## BeMnO2 in #122, at the lattice parameters of BeCdO2
mBJ results
net magnetization: 1.25 μ_B/atom

## FeMn4Ni4Ru3Sn4 in #215
GGA-PBEsol results
net magnetization: 1.14 μ_B/atom